Calculated properties

Crystal & Symmetry & System & Functional & Remark & Result \\
\hline
w-AlN:Y with Y at 8.33% of cation sites & - & (0001) film with ε$_{xx}$ = ε$_{yy}$ = 0% in the film plane, one Al$_{44}$Y$_{4}$N$_{48}$ SQS supercell, all dipoles reversed together via the layered hexagonal structure & GGA-PBEsol & not checked against measurements & switching barrier 366.5 meV per formula unit; energy of the reversed state relative to the start, with the dopants left in place 0.4 meV per formula unit \\
cubic InP & F-43m, no. 216 & silicon-for-phosphorus substitution, charge 0, spin 1/2, about Cs symmetry, nucleus: In with 4 P at 2.56 to 2.57 Å, 6.47 Å from the atom with the most spin, mean of 2 alike & r²SCAN on HSE06 geometries & sensitive to the k-mesh & net spin on the atom (in its Voronoi cell) 0.007 electrons \\